Q: What does r2SCAN give for an O atom (bonded to 1 Ga and 2 Zn; 3.36 Å from the defect) at an O vacancy (charge 0; the missing O was bonded to 2 Ga and 2 Zn; nearest metals Ga at 1.5 Å, Ga at 1.6 Å, Zn at 2.5 Å, Zn at 3.3 Å and Zn at 3.6 Å) in amorphous InGaZnO4 of low density (5.24 g/cm³) (remark: not checked against measurements; a learned potential made the glass; with the core hole its sign may differ)?
A: The initial-state O 1s core-level shift (CLS) from the mean O binding energy in the defect-free film is -0.37 eV and the initial-state ΔBE(O 1s) vs. the same atom without the defect is 0.14 eV.